First-principles data

CeSnO4 [P4/mmm] by MACE-MPA-0 (machine-learned potential) → energy relative to the composition-weighted average of CeO2 and SnO2 in their Fm-3m forms 91.76 meV atom⁻¹